Simulation summary

SevenNet-l3i5 (machine-learned potential) predicts that tetragonal La-Ti-Rh-Zn compound LaTiRh2Zn [I-4m2] (in the LaTiPt2Zn lattice) has a lowest ω_opt(Γ) (< 0 if imaginary) of 44.01 1/cm.
r2SCAN+rVV10 predicts that Mg2YBiO6 [R3] has a mean atomic volume of 12 A^3/atom.